DFT results

## a-In-Sn-Zn-O (In:Sn:Zn = 1:1:1) containing an H_i defect, N = 150 atoms, sample 3
HISS + transition-state theory with r²SCAN prefactors results
remark: a learned potential made the glass; the activation energy is too high, to judge by measurements on In-Ga-Zn oxides
trap-limited defect diffusivity at 300 °C as log10(D in cm²/s), E_F at the CBM, trapping in charge state -1: -12.7

## beta-Si3N4, Ge_{Si}-Hf_{Si} associate, total magnetic moment 0 μB for q = 0 and 1 μB for q = -1
HSE06 results
remark: one charge is never the lowest (negative U); the pair isn't bound at some charges; such energies were too low in their lab check
E_em for electron capture at q = 0 (vertical, if radiative): 0.23 eV
vertical optical ionization energy, electron to the conduction band, initial charge state -1: 2.16 eV
vertical emission energy for radiative capture of a hole by the defect in charge state -1: 3.60 eV
vertical hole photoionization energy of the defect in charge state 0: 5.53 eV